DFT results

Formula, Method, Energy relative to the initial configuration [eV]
"Si: the Si(001) surface with 1 O, 1 Si and 1 H added, structure 154264", PBEsol, -0.49
"Al2O3: the α-Al2O3(0001) surface with 2 Cl and 2 H added, structure f7db9f", DFT-r2SCAN, 0.18
"InSe: monolayer InSe with 3 S added and 1 Se removed, structure 3219b1", DFT-r2SCAN, 0.04
"InP: InP with 1 Si and 2 H added, and 2 In removed, structure ebbe8b", PBEsol, -1.47